DFT results

| crystal | space group | case | functional | remark | result |
|---|---|---|---|---|---|
| film of orthorhombic RbO(011) on hexagonal WSe₂(0001) | - | - | r2SCAN+rVV10 | - | work of separation 0.292 J/m²; shortest distance across 3.40 Å; interface dipole -2.13 eV |
| rhombohedral Ba₃W₂O₉(011̄2)/cubic InP(110) heterojunction | - | - | r2SCAN+rVV10 with HSE06 band edges | - | valence offset (film less substrate) -2.93 eV; conduction offset (film less substrate) 0.611 eV |
| 4H-CdBr₂(0001) [4H polytype]/trigonal CaSb₂O₆(101̄1) heterojunction | - | - | r2SCAN+rVV10 with HSE06 band edges | - | valence offset (film less substrate) 0.741 eV; conduction offset (film less substrate) -0.175 eV |
| Sr₂PdSn₆ | Cmce | - | r2SCAN meta-GGA | - | bulk modulus 51 GPa |
| FeCo4Ni7 | P-1 | partner: MgO(001), face: (0 0 1) | r2SCAN+rVV10 | - | work of adhesion to MgO(001) by r2SCAN+rVV10 1.02 J/m²; wetting ratio with MgO(001) by r2SCAN+rVV10 0.20 |
| film of hexagonal Mg(0001) on rhombohedral NiBr₂(0001) | - | - | r2SCAN+rVV10 | this method failed a lab check: work of separation | work of separation 0.311 J/m² |
| P6/mmm TiB2(0001) on I41/a CaMoO4(001), fit 2 | - | - | r2SCAN+rVV10 | this method failed a lab check: work of separation | work of separation 3.07 J/m² |
| film of fcc Cu(100) on tetragonal Zr₃GeO₈(001) | - | - | r2SCAN+rVV10 | - | shortest distance across 2.02 Å; interface dipole 0.316 eV |
| film of hexagonal NbSe₂(0001) on B3 AlSb(110) | - | - | r2SCAN+rVV10 | this method failed a lab check: work of separation | work of separation 0.563 J/m² |
| film of tetragonal TiAl₃(101) on orthorhombic Sr₂PdO₃(001) | - | - | r2SCAN+rVV10 | this method failed a lab check: work of separation | work of separation 1.77 J/m² |
| film of zinc-blende BN(110) on tetragonal BaO₂(001) | - | - | r2SCAN+rVV10 | - | work of separation 0.727 J/m²; shortest distance across 2.46 Å; interface dipole 0.838 eV |
| PtO₂/PbI₂ vdW heterojunction | - | - | r2SCAN+rVV10 with HSE06 band edges | - | electron barrier from the lower sheet into the upper -0.488 eV |
| film of hexagonal NbSi₂(0001) on monoclinic As₂S₃(010) | - | - | r2SCAN+rVV10 | this method failed a lab check: work of separation | work of separation 1.15 J/m² |
| interface between NiAl(110) and Hf-ended SrHfO₃(101) | - | - | r2SCAN+rVV10 | this method failed a lab check: a work of adhesion's change between two substrates | work of separation 1.53 J/m²; work of adhesion (at most twice the metal's surface energy) 1.53 J/m²; contact angle 103 degrees |
| scheelite ZrGeO₄(001)/cubic CaTe(100) heterojunction | - | - | r2SCAN+rVV10 with HSE06 band edges | - | valence offset (film less substrate) -4.01 eV; conduction offset (film less substrate) -0.214 eV |
| orthorhombic Ba₂In₂O₅(100) contacted by face-centered cubic Au(110) | - | - | r2SCAN+rVV10 with HSE06 band edges | this method failed a lab check: a barrier's change between two metals on one substrate | electron barrier 1.29 eV; hole barrier 0.892 eV |
| I4mm BaSrTi2O6(100) [perovskite (110)] on Fd-3m Si(110), fit 2 | - | - | r2SCAN+rVV10 | - | work of separation 1.82 J/m²; shortest distance across 1.70 Å; interface dipole -1.38 eV |
| Fm-3m Co2MnGe(110) on R-3m CuCrO2(01-12) | - | - | r2SCAN+rVV10 | this method failed a lab check: work of separation | work of separation 1.53 J/m² |
| PrPd₂Si₂(102) surface | I4/mmm | - | r2SCAN meta-GGA | - | surface energy 1.41 J/m² |
| TiNb2C2 | R-3m | partner: Ru(0001) | r2SCAN meta-GGA | - | work of adhesion to Ru(0001) by r2SCAN 5.19 J/m²; wetting ratio with Ru(0001) by r2SCAN 0.921; energy of the interface with Ru(0001) by r2SCAN 0.30 J/m² |
| tetragonal BiOCl(001)/cubic GaAs(110) heterojunction | - | - | r2SCAN+rVV10 with HSE06 band edges | - | valence offset (film less substrate) -3.00 eV; conduction offset (film less substrate) -0.944 eV |
| film of low-BaSi₂O₅(100) on SiO₂(110) (I4̄2d) | - | - | r2SCAN+rVV10 | - | shortest distance across 1.65 Å |
| film of bct In(101) on hexagonal Cr₂AlC(101̄0), fit 3 | - | - | r2SCAN+rVV10 | - | work of separation 1.69 J/m²; shortest distance across 2.32 Å; contact potential -0.492 eV |
| KNb0.75Sb0.25O3/BiScO3 on BaTiO3(001) | - | - | a dielectric-dependent hybrid+SOC | - | hole barrier from the first layer into the second -0.612 eV; calculated first layer's gap 3.18 eV; calculated second layer's gap 3.52 eV |
| film of MoSi₂ on InAlP₂(001) | - | - | r2SCAN with HSE06 band edges | this method failed a lab check: a barrier's change between two contacts on one III–V crystal; this method failed a lab check: a barrier's change between two nitrides or other such compounds on Si or Ge | electron barrier 1.22 eV; hole barrier 1.01 eV |
| film of orthorhombic SiSe₂(110) on orthorhombic perovskite BaTiO₃(100) | - | - | r2SCAN+rVV10 | - | work of separation 0.293 J/m²; shortest distance across 2.89 Å; interface dipole -0.375 eV |
| cubic perovskite RbCaF₃(110) contacted by monoclinic CuAl(112̄) | - | - | r2SCAN+rVV10 with HSE06 band edges | this method failed a lab check: a barrier's change between two metals on one substrate | electron barrier 1.94 eV; hole barrier 6.78 eV |
| film of orthorhombic CuTe(001) on cubic ZnTe(110) | - | - | r2SCAN+rVV10 | this method failed a lab check: work of separation | work of separation 0.188 J/m² |
| film of A15 W(100) on fcc Cu(100) | - | - | r2SCAN+rVV10 | - | work of separation 4.77 J/m²; shortest distance across 2.48 Å; contact potential 0.552 eV |
| film of cubic ScPd₃(111) on hexagonal Mg(0001), fit 2 | - | - | r2SCAN+rVV10 | - | work of separation 2.70 J/m²; shortest distance across 2.49 Å; contact potential 0.691 eV |
| Fm-3m CaF2(111) on P42/mnm MnF2(100) | - | - | r2SCAN+rVV10 with HSE06 band edges | - | valence offset (film less substrate) -2.97 eV; conduction offset (film less substrate) 1.70 eV |
| Zr₃GeN | Cmcm | - | r2SCAN meta-GGA | - | work of adhesion to Mg(0001) by r2SCAN 1.53 J/m² |